DFT results

We ran MACE-MPA-0 (machine-learned potential) on In₅BP₄Sb₂ (No. 8) and found that its formation energy is -0.01 eV per atom.